Calculations on La2YAlO6 in P21, No. 4 with r²SCAN yield a CBM effective mass of 0.58 m0.

Calculations on SrCaC2H4O6Cl2 in Cm, No. 8 with GGA-PBEsol (remark: doubtful) yield a CBM effective mass of 3.66 m0.

With GGA-PBEsol, we obtain for GaAl2P2As in Imm2 (remark: doubtful) a CBM effective mass of 0.33 m0.

With rev-vdW-DF2, we obtain for ScSnSbTe4 in R3m, No. 160 (remark: doubtful) a CBM effective mass of 0.25 m0.